Calculated properties

gamma-H$_4$NBr, 2D sheet, N = 2 layers / r2SCAN+D3(BJ) / EA 2.4 eV
ScAgGa [P6$_3$/mmc] / hybrid DFT (HSE06) (remark: doubtful: it includes the strain energy of another functional's geometry) / formation energy -0.5 eV atom⁻¹
PbSi2 [P3m1] / DFT (PBEsol) / a-axis lattice constant 4.174 Å / length of lattice vector c 20.63 Å
ScHfAu$_4$ [C2/m], (010) surface plane, 7.0 Å thin film / DFT (PBEsol) / γ$_{surf}$ 2.0 J m-2
BaMnS$_2$O$_8$ [P321], neutral point defect O$_{\mathrm{i}}$, 36-atom supercell / hybrid DFT (HSE06) / calculated max. energy gap near E$_F$ 6.210 eV / calculated highest occupied to lowest unoccupied eigenvalue gap 6.210 eV / net spin magnetization integrated over the cell 15 μ_B / maximum atom-resolved spin moment 4.424 μ_B
WNb2CN2 [P-6m2, No. 187] / hybrid DFT (HSE06) / density of states N(E) averaged over approximately E$_F$ ± 0.2 eV 0.159 states/eV per atom
copper indium telluride (CuInTe$_2$) [Pmn2$_1$] / DFT (r2SCAN) / a-axis lattice constant 4.424 Å / unit-cell edge length b 8.861 Å / length of lattice vector c 6.215 Å
Hg$_3$Zn$_3$S$_2$Se$_4$ [P3m1], neutral point defect Vac$_{\mathrm{S}}$ (next to 4 Hg), pure-element reservoirs, 48-atom supercell / r2SCAN+D3(BJ)-ATM / E$_{form}$ 1.3 eV
ordered In$_{0.5}$Ga$_{0.5}$Se [P3m1], 2D sheet, N = 3 layers / r2SCAN+D4 (remark: doubtful) / EA 4.3 eV
bismuth(III) selenide (Bi$_2$Se$_3$) [C2/m] / PBEsol+D3(BJ) / calculated bandgap 0.4 eV; vs observed: Bi2Se3 (tetradymite type, R-3m): band gap 0.28 eV
β-zirconium monosilicide [Cmcm], point defect Sn$_{\mathrm{Si}}$, 1 of 12 replaced / optB88-vdW (remark: doubtful: it includes the strain energy of another functional's geometry) / substitution energy 1.4 eV
CoTeBr [Pmmn], neutral Br vacancy, 24-atom cell / hybrid DFT (HSE06) / density of states N(E) averaged over approximately E$_F$ ± 0.4 eV 0.222 states/eV per atom / spin polarization near E$_F$ -9.86 % / maximum atom-resolved spin moment 1.104 μ_B